Computed values

- SrGa2Se2Te2 (Cccm): DFT-HSE06 computed VBM–CBM gap 1.85 eV
- GeSi2 (I-4m2), +2.4% uniaxial strain along [001]: DFT-r2SCAN volume 21.1 Å³/atom
- InGeGaTe3 (I4mm, #107), biaxial ε∥ = +2%, (100) plane: r²SCAN+SOC (remark: doubtful: the average over energy may be far from the value at the Fermi level itself, and can even change the other way) density of states N(E) averaged over approximately EF ± 0.2 eV 0.340 states/eV per atom
- VTiSi (P4/nmm, #129): DFT-r2SCAN formation energy from the elements -0.72 eV per atom
- InRu2Lu3 (P4/mmm, #123): r²SCAN+SOC volume 20.3 Å³/atom
- GaIn5P5As (P3m1, #156): GFN1-xTB (tight binding) (remark: without LO-TO splitting) highest optical phonon frequency at Γ 362 cm⁻¹
- LaAuO (P4/nmm): WC (remark: doubtful: the gap is so narrow that the bands may be inverted) effective mass of electrons 0.29 m_e
- Mo2Ru (P-3m1): DFT-PBEsol formation energy from the elements 0.19 eV per atom
- ReV3 (Cmmm, #65): DFT-PBEsol density of states N(E) averaged over approximately EF ± 0.4 eV 0.884 states/eV per atom
- Sc3GeSe2 (Immm, #71): TM density of states N(E) averaged over approximately EF ± 0.2 eV 0.326 states/eV per atom
- Cd3RuFe2 (P4/mmm, #123): SevenNet-l3i5 (machine-learned potential) (remark: doubtful: it relaxed to a cell whose proportions differ from the given one's by over 8%) lowest optical phonon frequency at Γ (imaginary shown as negative) -51.84 cm⁻¹
- chalcopyrite copper aluminum diselenide, biaxial ε∥ = +1%, (100) plane: DFT-HSE06 computed VBM–CBM gap 2.25 eV; vs measured: unstrained CuAlSe2 (chalcopyrite, I-42d): band gap 2.67 eV (298 K)